beta-Ga2O3 (C2/m), beryllium-for-gallium substitution next to a gallium vacancy, charge -1, spin 1/2, on the Ga site with 4 O at a mean 1.84 Å and the Ga site with 6 O at a mean 2.00 Å, about C1 symmetry, nucleus: Ga with 4 O at 1.81 to 1.85 Å, 4.07 Å from the atom with the most spin by r2SCAN on HSE06 geometries (remark: this charge is never the stable one; the ground state is unsure; the isotropic part lacks core polarization; in a test radical the isotropic part was over 25% off the all-electron value) -> Fermi contact term for ⁶⁹Ga 5.94 MHz, ⁶⁹Ga anisotropic hyperfine parameter b (A∥ = a + 2b) 1.02 MHz
Fe at the coincidence interface between Cu(111) and bcc Ta(110), one impurity atom per 0.78 nm², near-coincidence match of 14:10 surface cells, in-plane rotation 10.2°, misfit accommodated by straining the tantalum 3.1% and -2.7% by RPBE (remark: the same calculation in r2SCAN missed its lab check; an idealized interface, with no sites tried inside the Ta; the conductor would break within itself first) -> Rice-Wang change in work of separation per solute atom, solute on the Cu fracture surface (negative if embrittling) 0.32 eV
an extra Cl atom in amorphous Ta50Si20N30, in one cell, at the highest saddle of the easiest endless path, with nearby atoms Ta 2.24, Si 2.40, Ta 2.41, N 2.51, Ta 2.54 Å away by DFT-r2SCAN (remark: a learned potential made the glass) -> Bader atomic charge q(Cl) -0.92 e, approximate partial volume of Cl 21.1 Å^3, maximum host-atom displacement (Ta atom) 0.60 angstrom
hydroxylated bixbyite In2O3(111) substrate with 3.4 × 10¹⁴ bridging OH groups/cm², O atom (in C2H6GaO; bonded to H and Ga; accepting an H bond from O) of the adsorbed product of the step O-GaEt2* + H2O → O-GaEt(OH)* + C2H6 (earlier: GaEt3 binds at O-H and loses Et as C2H6), coverage = 0.56/nm2 by HSE06 ΔSCF on r2SCAN+rVV10 geometries (remark: not checked against measurements; the product may have lower forms) -> XPS chemical shift of O 1s vs. O bonded to 2 H in H2O(g) -3.92 eV
Al–P bond oxidation in AlCl2(H2O)-PH2 (AlP cluster model) by aqueous Br2, stepwise oxidation mechanism, 3 additional explicit waters, etchant concentration 1 mol/L by ωB97M-V/SMD//B3LYP-D4 (remark: this method missed its lab check; the change with temperature is unreliable; rough, as its top isn't a saddle; the metal has fewer neighbors than in many solids, so may react far more easily than its film; the metal may hold too few waters; ωB97M-V's barriers on metals are below measured ones) -> effective activation Gibbs energy at 80 °C (maximum rise above the lowest preceding minimum, reactants included) 12.4 kJ/mol, log10 of the Eyring rate constant per bond (s⁻¹) at 80 °C and 1 M etchant 11.0
amorphous phase of In-Ga-Zn-O with 2:1:1 cation stoichiometry, O atom (neighbours Ga at 1.83 Å (which has 4 O), In at 2.13 Å (5 O), In at 2.16 Å (6 O)), no defects, quench #5, broadening = 1 eV, energy calibrated to expt. ZnO peak by r2SCAN with a full core hole (remark: such values missed their lab check; a learned potential made the glass) -> O K-edge XANES onset energy at σ = 0.25 Mb 531.85 eV, O K-edge XAS centroid (528–548 eV) 538.23 eV, X-ray absorption peak energy Ep (O K edge, 1st of 4 peaks) 533.5 eV, energy of the 2nd of 4 peaks in the O K-edge XANES 535.1 eV, energy of the 3rd of 4 absorption maxima at the oxygen K edge 536.7 eV, E_peak (O K-edge XAS, peak 4 of 4) 540.0 eV
a-SiO2 (1.4 free OH nm⁻²), etch step (*O)2Si(OH)2 + H2O(g) + H2O(g) → (*O)Si(OH)3 + *OH + H2O(g) (H2O breaking the Si-O back bond, with a second H2O as the proton's relay; once the site has reacted with 1 H2O), reaction site: Si, initial bonds to O: 1.61, 1.62, 1.63 and 1.63 Å, bond broken: 1.63 Å, cell area: 1.45 nm² by rev-vdW-DF2//r2SCAN+rVV10 (remark: r2SCAN+rVV10 missed its lab check on barriers; one patch of a glass that a learned potential made; one site of one small amorphous model; the barrier may be largely the molecule's release from another site; the surface is metastable, as it has a lower form) -> forward barrier from the adsorbed state 0.81 eV, ETS (relative to separated reactants) -0.36 eV, reverse activation energy relative to the adsorbed products 0.24 eV
amorphous phase of In-Ga-Zn-O with 4:1:1 cation stoichiometry, In atom (bonded to 5 O; to 6 O without the defect; 2.57 Å from the defect) at an O vacancy holding two H (charge +2; as one H on metal and a hydroxyl; the missing O was bonded to 4 In; nearest metals In at 2.1 Å, In at 2.3 Å, In at 2.5 Å, In at 2.6 Å and Ga at 3.3 Å) by DFT-r2SCAN (remark: such values missed their lab check, which had only other elements; a learned potential made the glass) -> ¹¹⁵In quadrupolar coupling constant C_Q -286 MHz, η (EFG) 0.26